We ran r2SCAN ΔSCF on an O atom (neighbours Ga at 1.89 Å (which has 4 O), Ga at 1.91 Å (5 O), Zn at 2.02 Å (4 O); 2.48 Å from the defect) at interstitial H (charge -1; as H on metal; nearest metals Zn at 1.6 Å, Ga at 1.7 Å, Zn at 3.0 Å, Zn at 3.2 Å and Ga at 3.3 Å) in a-InGaZnO4 (remark: not checked against measurements; a learned potential made the glass; usually not the lowest form at this charge; without the cell's charged background, about 0.2 eV higher per unit of positive charge) and found that its O 1s XPS binding energy shift vs. the mean over O atoms in the defect-free film is -0.08 eV.